DFT results

DFT-r2SCAN predicts that Hg16Cd15PtO16Se16 [P1] has a density ρ of 8.08 g/cm3, a decomposition energy ΔE$_d$ (compound minus competing phases) of 162 meV per atom, an atomisation energy per atom of 2.38 eV atom⁻¹ and a N(E$_F$) of 0.03 per eV per atom.
r2SCAN+rVV10 predicts that Li15Ba2Al2 [R-3m] has a density ρ of 1.58 g/cm3, a decomposition energy ΔE$_d$ (compound minus competing phases) of 31 meV per atom, an atomisation energy per atom of 1.93 eV atom⁻¹ and a N(E$_F$) of 0.35 per eV per atom.